First-principles data

## Cu₂InAlS₄ (space group I-4, tetragonal), Mg_Cu, crystallographic site 2c, frac. coords. [0, 0.5, 0.25]
HSE06 results
transition level ε(+/0) measured from the VBM: 2.03 eV
transition level ε(+/0) measured down from the CBM: 0.03 eV

## Mg5CdS6 (space group C2/m), Mg vacancy, site 4g at 0 0.33 0, in the growth that favours it most
r2SCAN with HSE06 band edges results
remark: further charges may be stable
formation energy in the +4 charge state with the Fermi level at the valence band maximum: 0.57 eV
formation energy in the +2 charge state with the Fermi level at the valence band maximum: 0.79 eV
formation energy in the 0 charge state with the Fermi level at the valence band maximum: 2.39 eV
formation energy in the -2 charge state with the Fermi level at the valence band maximum: 3.39 eV